Simulation summary

Pb2HfTiO6 in Imm2 by DFT (r2SCAN) => hole eff. mass (directional harmonic avg.) 1.221 m0, Hill shear modulus 53.02 GPa, Hill-averaged Young's modulus 138.7 GPa, Poisson's ratio (Voigt–Reuss–Hill average) 0.308, isotropic aggregate V_P 4.703 km/s